* interstitial H near the interface of SiO2 on relaxed Si0.75Ge0.25(001), 8.6 Å into the Si₀.₇₅Ge₀.₂₅ from interface 1, 2 Si neighbours at charge +1, 1 Si at charge -1: HISS (remark: one site in one model; its depth differs with its charge; the same calculation in HSE06 missed its lab check) transition level above valence band of Si0.75Ge0.25 (+1/-1) 0.77 eV